When a Si atom (in SiH3; bonded to 3 H, and to 2 Hf of the surface) of reacted Si2H6 (split into SiH3 (on O) and SiH3 (on Hf)) on bare ($\bar{1}$11) surface of monoclinic HfO$_2$ (coverage 0.76 × 10¹⁴ cm⁻²) is calculated with r²SCAN ΔSCF on r²SCAN+rVV10 geometries (remark: not checked against measurements; other products may be lower), the Si 2p3/2 CLS vs. the Si site with 3 H and one Si as bonded neighbors in gas-phase Si$_2$H$_6$ is -2.11 eV, the ΔBE_initial-state(Si 2p3/2) vs. Si bonded to 3 H and Si in Si$_2$H$_6$(g) is -0.48 eV and the ΔBE_final-state(Si 2p3/2) vs. Si bonded to 3 H and Si in Si$_2$H$_6$(g) is -1.63 eV.

We ran PBEsol ΔSCF on r²SCAN+rVV10 geometries on a Si atom (bonded to 2 H and 2 I, and to O of the surface) of intact adsorbed SiH2I2 on Ir(111) with one fcc-bound O atom per four top-layer Ir atoms (2×2 periodicity) (coverage 0.98 × 10¹⁴ cm⁻²) (remark: not checked against measurements; at best metastable, as a reacted form is lower) and found that its binding-energy shift ΔE$_B$ of the Si 2p3/2 level from that of Si bound to 2 H and 2 I in gaseous SiH$_2$I$_2$ after addition of the adsorbate-free surface's work function φ is -1.71 eV.

When a Si atom (in H5HfO3Si; bonded to 3 H and O) of the adsorbed product of the step Hf-O-H* + SiH3(NiPr2) → Hf-O-SiH3* + HNiPr2 (earlier: HfCl4 binds at O-H and loses Cl as HCl, then H2O replaces the grafted group's Cl with OH, releasing HCl (three times)) on OH-terminated α-cristobalite SiO$_2$(101) bearing 4.9 single Si–OH groups per square nanometer (coverage 0.61 × 10¹⁴ cm⁻²) is calculated with HSE06 ΔSCF on r²SCAN+rVV10 geometries (remark: not checked against measurements; the product may have lower forms), the Si 2p3/2 XPS chemical shift vs. the Si atom bonded to 3 H and N in the free SiH$_3$(NiPr$_2$) molecule is 0.70 eV.

When a Si atom (bonded to 3 H and N) of intact adsorbed SiH3(NEt2) on bare Si(100), with buckled dimers (p(2×2)) (coverage 0.85 per nm²) is calculated with PBEsol ΔSCF on r²SCAN+rVV10 geometries (remark: not checked against measurements; at best metastable, as a reacted form is lower), the core-level Si 2p3/2 binding-energy shift (relative to Si bonded to 3 H and N in gaseous SiH3(NEt2)) is -0.46 eV.

We ran PBEsol ΔSCF on r²SCAN+rVV10 geometries on a Si atom (in SiH; bonded to H, and to O and 2 Ru of the surface) of reacted SiH3 (split into SiH2 (on O and Ru) and H (on Ru)) on Ru(0001), with a quarter layer of O in hcp hollows (2×2) (coverage 0.99 per nm²) (remark: not checked against measurements; other products may be lower) and found that its work-function-corrected Si 2p3/2 binding energy shift vs. Si with 4 bonded H neighbours in SiH$_4$ vapour (Φ of the adsorbate-free surface added) is -2.02 eV.

When a Si atom (bonded to 4 Cl, and to N of the surface) of intact adsorbed SiCl4 on NH$_2$/NH-terminated a-Si$_3$N$_4$ (4.3 NH$_2$ nm⁻², 4.3 NH nm⁻²) (coverage 0.86 × 10¹⁴ cm⁻²) is calculated with PBEsol ΔSCF on r²SCAN+rVV10 geometries (remark: not checked against measurements; one small patch, and a learned potential made the glass; the surface is metastable, as it has a lower form; a bond of the surface opens), the XPS chemical shift of Si 2p3/2 vs. Si bonded to 4 Cl in SiCl$_4$(g) is -3.40 eV.

When a Si atom (in Cl5Si2; bonded to 3 Cl and Si) of reacted Si2Cl6 (split into Cl5Si2 (on Al and O) and Cl (on Al)) on clean α-Al$_2$O$_3$(0001) surface (coverage 0.73 × 10¹⁴ cm⁻²) is calculated with r²SCAN ΔSCF on r²SCAN+rVV10 geometries (remark: not checked against measurements; other products may be lower), the Si 2p3/2 CLS vs. the Si site with 3 Cl and one Si as bonded neighbors in gas-phase Si$_2$Cl$_6$ is -1.79 eV, the ΔBE_initial-state(Si 2p3/2) vs. Si bonded to 3 Cl and Si in Si$_2$Cl$_6$(g) is -0.68 eV and the ΔBE_final-state(Si 2p3/2) vs. Si bonded to 3 Cl and Si in Si$_2$Cl$_6$(g) is -1.11 eV.

We ran r²SCAN ΔSCF on r²SCAN+rVV10 geometries on a Si atom (bonded to 3 Cl and Si, and to 2 O of the surface) of intact adsorbed Si2Cl6 on amorphous InGaZnO$_4$ with 6.9 OH groups/nm² (coverage 0.86 × 10¹⁴ cm⁻²) (remark: not checked against measurements; one small patch, and a learned potential made the glass; the surface is metastable, as it has a lower form; at best metastable, as a reacted form is lower; a bond of the surface opens) and found that its Si 2p3/2 CLS vs. the Si site with 3 Cl and one Si as bonded neighbors in gas-phase Si$_2$Cl$_6$ is -1.77 eV, its ΔBE_initial-state(Si 2p3/2) vs. Si bonded to 3 Cl and Si in Si$_2$Cl$_6$(g) is -0.59 eV and its ΔBE_final-state(Si 2p3/2) vs. Si bonded to 3 Cl and Si in Si$_2$Cl$_6$(g) is -1.18 eV.